DFT results

Calculations on SrCaNI (space group R3m) with PET-MAD-S 1.6 (machine-learned potential) (remark: without LO-TO splitting) yield a highest-frequency Γ mode without LO–TO splitting of 371 cm-1.
With r2SCAN+D3(BJ), we obtain for Sr₂CdI₆ (space group P3̄1m) (at p = 1.5 GPa) (remark: without LO-TO splitting) a highest-frequency Γ mode without LO–TO splitting of 152 cm-1.
With PBEsol, we obtain for In₆N₅P (space group P31m) (remark: without LO-TO splitting) a highest-frequency Γ mode without LO–TO splitting of 557 cm-1.
Calculations on TiVCo₂Bi₂ (space group P4̄m2) (same cell size and shape as TiVCo₂Sb₂) with PBEsol (remark: without LO-TO splitting) yield a highest-frequency Γ mode without LO–TO splitting of 277 cm-1.
Calculations on RbKAlF₅ (space group Pmmm) ([010], [100] shear strain component = +4.5%) with r2SCAN+D3(BJ) (remark: without LO-TO splitting) yield a highest-frequency Γ mode without LO–TO splitting of 639 cm-1.
With SevenNet-0 (machine-learned potential), we obtain for YPO₂F₂ (space group P4̄m2) (remark: without LO-TO splitting) a highest-frequency Γ mode without LO–TO splitting of 526 cm-1.
Calculations on CaZnSn (space group P6₃mc) (at p = 0.5 GPa) with LDA (remark: without LO-TO splitting) yield a highest-frequency Γ mode without LO–TO splitting of 235 cm-1.
Calculations on Ca₃MgF₈ (space group Immm) (same cell size and shape as MgCd₃F₈) with r2SCAN (remark: without LO-TO splitting) yield a highest-frequency Γ mode without LO–TO splitting of 491 cm-1.
With PBEsol, we obtain for IrPt (space group Pmma) (remark: without LO-TO splitting) a highest-frequency Γ mode without LO–TO splitting of 192 cm-1.
With PET-OMat-S (machine-learned potential), we obtain for Li₂CdSiSe₄ (space group I4̄) (-2.4% strain along the [100] axis, no transverse cell relaxation) (remark: without LO-TO splitting) a highest-frequency Γ mode without LO–TO splitting of 403 cm-1.
Calculations on HgZn4S4Se (space group R3m) with r2SCAN (remark: without LO-TO splitting) yield a highest-frequency Γ mode without LO–TO splitting of 336 cm-1.
Calculations on AgGaSiSe₄ (space group I4̄) with PBEsol (remark: without LO-TO splitting) yield a highest-frequency Γ mode without LO–TO splitting of 414 cm-1.
With r2SCAN, we obtain for titanium nickelide (space group P4/nmm) (remark: without LO-TO splitting) a highest-frequency Γ mode without LO–TO splitting of 259 cm-1.
With PET-MAD-S 1.6 (machine-learned potential), we obtain for MoPt (space group P6̄m2) (remark: without LO-TO splitting) a highest-frequency Γ mode without LO–TO splitting of 198 cm-1.
With PBEsol, we obtain for dicobalt silicide (space group Fm3̄m) (remark: without LO-TO splitting) a highest-frequency Γ mode without LO–TO splitting of 433 cm-1.
With PBEsol, we obtain for YGe2 (space group P6/mmm) (on the lattice of YSi2) (remark: without LO-TO splitting) a highest-frequency Γ mode without LO–TO splitting of 299 cm-1.